Computed values

With HSE06 with spin–orbit coupling, we obtain for an In₀.₁₂₅Al₀.₄₃₇₅Ga₀.₄₃₇₅As₀.₈₁₂₅P₀.₁₈₇₅/Ge heterostructure, strained to MgS₀.₅₆₂₅Se₀.₄₃₇₅ (110) (remark: this method failed a lab check: barrier for electrons) a CBO (Ge − In₀.₁₂₅Al₀.₄₃₇₅Ga₀.₄₃₇₅As₀.₈₁₂₅P₀.₁₈₇₅) of -0.423 eV.